DFT results

r2SCAN+rVV10 gives the (01-11) surface of hexagonal (P-3m1) La2O3 (Δμ<sub>H2O</sub> = -1.5 eV relative to a free H2O molecule at 0 K, lowest-energy termination found) (remark: not checked against measurements) a H2O surface density of 1.8 H2O per nm².

r2SCAN with semicore states gives an O atom (bonded to 3 In at 2.05 to 2.11 Å) in amorphous In-Ga oxide (In:Ga = 2:1) (defect-free, quenched sample 3) (remark: such values missed their lab check; a learned potential made the glass) a C_Q (e²qQ/h) of ¹⁷O of 4.83 MHz.

RPBE ΔSCF on r2SCAN+rVV10 geometries predicts that a Cl atom (bonded to 3 W of the surface) of the adsorbed product of the step HfCl4 → HfCl3* + Cl* on p(2×1)-O/W(110) (0.5 ML, threefold hollow) (surface concentration Γ = 0.88 nm⁻²) (remark: not checked against measurements; the product may have lower forms) has a BE(Cl 2p3/2) + Φ(adsorbate-free surface) − BE(Cl 2p3/2, Cl bonded to Hf in HfCl<sub>4</sub> gas) of -1.91 eV.

PBEsol ΔSCF on HSE06 geometries predicts that an O atom (bonded to 2 Si at 1.63 to 1.64 Å with an angle of 149°; 2.0 Å from the defect's centre; at the Si/SiO2 interface at the channel's upper face) at a Si dangling bond (backed by two Si and one O) with added F (charge 0; 0.1 Å into the amorphous SiO2 from the Si/SiO2 interface at the channel's upper face) in a stack of Si(001)/SiO<sub>2</sub>/HfO<sub>2</sub> (model 2) (remark: atoms' shifts narrowly missed their lab check; one small model of the interface) has an O 1s core-electron binding energy (CEBE) minus its mean inside the amorphous SiO<sub>2</sub> on the channel's top face without the defect of -0.99 eV, a ΔE<sub>IS</sub>(O 1s) relative to the mean line in defect-free amorphous SiO<sub>2</sub> on the channel's upper face of -0.01 eV and a screening contribution to the O 1s CLS vs. the mean line in defect-free amorphous SiO<sub>2</sub> on the upper face of the channel of -0.98 eV.

transition-state theory on PBEsol with r2SCAN+rVV10's prefactor predicts that a lone Ge adatom on bare wurtzite ZnO(10-10) (remark: the same calculation in r2SCAN+rVV10 missed its lab check on barriers; the adatom is metastable, as it's lower once it enters or rearranges the surface; the prefactor is assumed, and may be tenfold off) has a hop frequency per pathway in the easiest direction at 25 °C of 8.6e+09 s⁻¹, a hop frequency per pathway in the easiest direction at 100 °C of 2.5e+10 s⁻¹ and a hop frequency per pathway in the easiest direction at 250 °C of 8.8e+10 s⁻¹.

r2SCAN+rVV10 gives trigonal S<sub>2</sub>Sn in P-3m1 (1T polytype, pulled in tension in the [10-10] direction, other stresses relaxed) a lowest vibrational frequency of a small supercell strained 10% in tension (rigid translations removed, imaginary shown as negative) of 1.48 THz and a lowest vibrational frequency of a small supercell strained 12.5% in tension (rigid translations removed, imaginary shown as negative) of -0.22 THz.

ωB97M-V//r2SCAN+rVV10 gives EtSH adsorbed on Ge(111), with one H on each top Ge atom (intact molecule, surface coverage 0.80 nm^-2) (remark: not checked against measurements) an adsorption energy, negative when adsorption is favourable of -0.32 eV.

DFT (PBEsol) gives a cell of 16 SrO formula units in the NaCl structure with 1 Mg substituting for Sr (fully relaxed, space group R3m, pseudocubic a ≤ b ≤ c, single-domain response at constant strain, 0 K) (remark: the same calculation in r2SCAN+rVV10 missed its lab check) a min. principal dielectric constant (static) of 18.2, a second-largest eigenvalue of the total (electronic + ionic) dielectric tensor of 18.2 and a largest eigenvalue of the static dielectric tensor of 19.2.

HSE06 hybrid DFT gives an N atom (bonded to 1 H at 1.03 Å, 1 P at 1.64 Å and 1 Si at 1.79 Å; bonded to the added P; 0.5 Å into the amorphous Si3N4 from the interface) at a Si dangling bond (backed by three N) with P in place of the Si (charge +1; spin moment 1 μB; 2.0 Å into the amorphous Si3N4 from the interface) in a stack of SiO<sub>2</sub>/Si<sub>3</sub>N<sub>4</sub> (remark: one small model of the interface) a ground-state N partial charge from intrinsic atomic orbitals of -0.94 e.

r2SCAN+rVV10 gives Y-substituted Al<sub>0.67</sub>Sc<sub>0.33</sub>N in the layered hexagonal phase, kept flat, with Y at 16.7% cation-site occupancy (epitaxially strained to the (0001) plane of the wurtzite phase at +2% biaxial strain, single Al<sub>24</sub>Sc<sub>16</sub>Y<sub>8</sub>N<sub>48</sub> SQS) (remark: not checked against measurements) an a lattice parameter of 3.472 Å and a lattice constant c of 4.554 Å.

ωB97M-V/SMD//B3LYP-D4 gives Ge-Si bond oxidation by H<sub>2</sub>O<sub>2</sub> + F⁻ (aqueous, SiGe cluster model GeH(OH)<sub>2</sub>-SiH<sub>3</sub>) (3 additional explicit water molecules, 1 M preassociated etchant, stepwise oxidation) (remark: this method missed its lab check; no saddle was found, so a constrained structure stands in for it) a Gibbs energy at 25 °C of the second transition state, where the germanium–silicon bond breaks, referenced to infinitely separated reactants of 24.0 kJ mol⁻¹, a relative Gibbs energy of TS3 at 25 °C (Si-O bond formation and H transfer, separated reactants = 0) of 19.1 kJ mol⁻¹ and a Gibbs free energy of TS4 (Si–F cleavage and H transfer) relative to the separated reactants at 25 °C of 35.6 kJ mol⁻¹.

ωB97X-D3(BJ) gives the reactant complex of the gas-phase reaction CoCp(CO)2 + Si(OCH3)(OSiH3)3 → Co(CH3O)(CO)2 + Si(OSiH3)3(cyclo[CHCHCHCHCH]) (singlet; second reactant: a molecular model of a methoxy group; surface modeled: silica) an entropy difference ΔS vs. free reactants (298 K, 1 bar) of -209.7 J/(mol K) and a Hirshfeld charge of the first reactant fragment of 0.03 e.

r2SCAN+rVV10 predicts that the band of the scissor of CH2 bonded to C and O (3 modes per cell) at the reacting site after the step O-H* + Si(OEt)4 → O-Si(OEt)3* + EtOH on OH-terminated amorphous InGaZnO<sub>4</sub> (6.9 OH nm⁻²) (cell covering 1.2 square nanometres) (remark: such values missed their lab check in r2SCAN+rVV10; one small patch, and a learned potential made the glass; the product may have lower forms) has a harmonic band position averaged over modes with intensities as weights of 1505 cm-1 and a harmonic wavenumber after deuteration (H → D) of 1118 cm-1.

r2SCAN on HSE06 geometries gives Ba<sub>Hf</sub>–Li<sub>i</sub> in monoclinic HfO<sub>2</sub> in P2<sub>1</sub>/c (charge 0, spin 1/2, about C1 symmetry, nucleus: Hf with 7 O at 2.00 to 2.35 Å, 2.13 Å from the atom with the most spin) (remark: this charge is never the stable one) a Voronoi spin population of the atom of -0.003 electrons.

DD-PBE0 on HSE06 geometries gives C<sub>Si</sub>–Ti<sub>Si</sub> in β-N<sub>4</sub>Si<sub>3</sub> (charge -1, spin 1/2, about Cs symmetry, nucleus: Ti with 5 N at 1.93 to 2.42 Å, part of the defect and with the most spin) (remark: not checked against measurements) a quadrupole coupling constant eQV_zz/h for titanium-47 of -30.7 MHz.

r2SCAN on HSE06 geometries predicts that Cr on Ti's site in tetragonal SrTiO3 in I4/mcm (charge 0, spin 1, about C1 symmetry, nucleus: O with 1 Cr at 1.80 Å, 1 Ti at 2.14 Å and 4 Sr at 2.71 to 2.80 Å, 1.8 Å from the atom with the most spin) (remark: some of the distortion may be the host's own) has a ¹⁷O quadrupole coupling constant of 3.22 MHz and a Voronoi spin population of the atom of -0.010 electrons.

PBEsol on r2SCAN geometries gives vacancy-assisted Cd migration in orthorhombic NiSi in Pnma (substitutional on the Si site, paired with a Si vacancy, b < a < c setting) (remark: the same calculation in r2SCAN missed its lab check; an upper bound) a diffusion activation energy at constant vacancy concentration of 1.53 eV.

TASK predicts that complex of one indium vacancy and 3 hydrogen atoms near the a-HfO<sub>2</sub>/a-In<sub>2</sub>O<sub>3</sub> interface (depth in a-In<sub>2</sub>O<sub>3</sub> = 3.0 Å, relative to interface 1) (remark: one site in one model; one charge is only metastable; the glass itself may hold the carrier; the same calculation in HSE06 missed its lab check) has a thermodynamic transition level ε(+1/0) relative to the valence band maximum of amorphous In<sub>2</sub>O<sub>3</sub> of -0.15 eV.

r2SCAN on HSE06 geometries predicts that Au<sub>Si</sub>–Ga<sub>Si</sub> in diamond cubic Si (charge -1, spin 1/2, about Cs symmetry, nucleus: Si with 4 Si at 2.36 Å, 3.83 Å from the atom with the most spin, mean of 2 alike) has a Voronoi spin population of the atom of 0.033 electrons.

r2SCAN+rVV10 gives the band of the bend of CH bonded to two C and Ru (mixed with the skeletal bend at CH bonded to two C and Ru; the 4th highest in wavenumber of 5 such; 11 modes per cell) at the reacting site after the step RuCp2 → C10H9Ru* + H* (RuCp2 dissociates at a C-H bond of a ring) on Ru(0001) covered by a quarter monolayer of hcp-hollow O in a (2×2) structure (cell covering 1.0 square nanometres) (remark: not checked against measurements; the product may have lower forms) an I<sub>IR</sub> per cell (E ⊥ surface) of 8.5 km/mol.

RPBE-D3//r2SCAN+rVV10 gives Pt(MeCp)Me3 adsorbed on fluorinated bixbyite Y2O3(111), with 3.1 bridging F per nm² (coverage 0.52 per nm², intact) (remark: not checked against measurements) an adsorption energy, negative when adsorption is favourable of -1.09 eV.

rev-vdW-DF2 predicts that atomic H adsorbed on Ru/Si-terminated CsCl-type RuSi(110) precovered with 12.3 H per nm² (0.97 nm² of surface per periodic cell) (remark: this method missed its lab check on clean surfaces) has a formation energy w.r.t. H<sub>2</sub> gas of -0.04 eV and an adsorption energy penalty vs. the clean surface (positive = weaker binding) of 0.19 eV.

r2SCAN meta-GGA predicts that Li<sub>i</sub> in zincblende SZn (lowest-energy structure on the migration pathway) (remark: not checked against measurements) has a relaxation volume of the defect with charge +1, electron chemical potential at the VBM of 11.2 Å^3 and a ΔV<sub>rel</sub> (q = +1, E<sub>F</sub> = E<sub>C</sub>) of 20.6 Å^3.

PBEsol + non-self-consistent spin-orbit coupling on rescaled r2SCAN geometries gives a freestanding 0.65 nm thick membrane with (0001) surface orientation, made of hexagonal Os in P6<sub>3</sub>/mmc (3 atomic layers thick, top surface covered by an ordered hydrogen overlayer at 7.7 atoms nm⁻², T = 300 K, current ∥ [1-100]) (remark: not checked against measurements) a ballistic conductance per unit width G/W of 10.8 G₀/nm, a G<sub>ballistic</sub>/A of 1.30 ×10¹⁵ S/m², a Sharvin conductance per unit area relative to the bulk value of 1.19, a conductivity relative to bulk at the same constant relaxation time of 0.926 and a ballistic conductance relative to the clean film along the same crystal direction of 0.892.